Task: estimate the SevenNet-0 (machine-learned potential) result for tetragonal Ca<sub>2</sub>RhN<sub>2</sub> [#139].
Answer: B<sub>0</sub> 59 GPa

Q: What does MACE-MPA-0 (machine-learned potential) give for monoclinic Cu<sub>2</sub>Al<sub>2</sub>SeTe<sub>3</sub> [#8]?
A: The B<sub>0</sub> is 49 GPa.

Task: estimate the EAM (force field) result for tetragonal TiAg<sub>4</sub> [#87].
Answer: B<sub>0</sub> 104 GPa

Q: What does MACE-MPA-0 (machine-learned potential) give for orthorhombic Li<sub>3</sub>CdTi<sub>4</sub>Al<sub>4</sub>Ga<sub>4</sub> [#42]?
A: The B<sub>0</sub> is 87 GPa.

Task: estimate the PET-OMat-S (machine-learned potential) result for tetragonal MnGaSn [#139].
Answer: B<sub>0</sub> 58 GPa

Q: What does DFT-r2SCAN give for InAl2GaAs2Sb2 [Cm]?
A: The B<sub>0</sub> is 59 GPa.

Task: estimate the DFT-PBEsol result for trigonal Co<sub>7</sub>Pd<sub>4</sub>Ni<sub>3</sub> [#156].
Answer: B<sub>0</sub> 222 GPa

Task: estimate the PET-OMat-S (machine-learned potential) result for tetragonal Ir<sub>4</sub>Ni<sub>5</sub> [#139].
Answer: B<sub>0</sub> 255 GPa

Task: estimate the PET-OMAD-S+D3(BJ) (machine-learned potential) result for trigonal BeZn<sub>2</sub>Te<sub>3</sub> [#156].
Answer: B<sub>0</sub> 57 GPa

Q: What does PET-OMat-S (machine-learned potential) give for tetragonal ZrTiV<sub>4</sub>Ge<sub>4</sub> [#83]?
A: The B<sub>0</sub> is 146 GPa.

Q: What does DFT-PBEsol give for rhombohedral Hf<sub>2</sub>Ta<sub>3</sub>Nb<sub>2</sub>C<sub>7</sub> [#166]?
A: The B<sub>0</sub> is 309 GPa.

Q: What does DFT-PBEsol give for tetragonal IrGaO<sub>4</sub> [#109]?
A: The B<sub>0</sub> is 240 GPa.

Q: What does DFT-PBEsol give for Nb4AlSiC2 [P-6m2]?
A: The B<sub>0</sub> is 198 GPa.

Task: estimate the DFT-PBEsol result for Mn3Zn2Ga2 [C2/m].
Answer: B<sub>0</sub> 112 GPa

Task: estimate the PET-MAD-S 1.6 (machine-learned potential) result for monoclinic YPdAuZn<sub>5</sub> [#12].
Answer: B<sub>0</sub> 85 GPa

Q: What does MACE-MPA-0 (machine-learned potential) give for orthorhombic Au<sub>5</sub>Ag<sub>6</sub>Ga [#71]?
A: The B<sub>0</sub> is 94 GPa.

Task: estimate the MACE-MPA-0 (machine-learned potential) result for tetragonal ScRuCoP<sub>2</sub> [#119].
Answer: B<sub>0</sub> 167 GPa

Task: estimate the PET-MAD-S 1.6 (machine-learned potential) result for cubic MgZrPdAg [#216].
Answer: B<sub>0</sub> 95 GPa

Q: What does DFT-PBEsol give for GaNbO4 [P2/c]?
A: The B<sub>0</sub> is 205 GPa.

Task: estimate the DFT-PBEsol result for hexagonal Co<sub>3</sub>Zn [#187].
Answer: B<sub>0</sub> 194 GPa

Task: estimate the MACE-MPA-0 (machine-learned potential) result for hexagonal Sr<sub>2</sub>CoCuP<sub>2</sub> [#187].
Answer: B<sub>0</sub> 71 GPa

Q: What does Stillinger-Weber (force field) give for trigonal HgZnSeTe [#156]?
A: The B<sub>0</sub> is 53 GPa.

Q: What does SevenNet-0 (machine-learned potential) give for monoclinic LaYTaNbO<sub>8</sub> [#5]?
A: The B<sub>0</sub> is 124 GPa.

Q: What does PET-OMAD-S (machine-learned potential) give for monoclinic AgSn<sub>2</sub>Bi [#11]?
A: The B<sub>0</sub> is 60 GPa.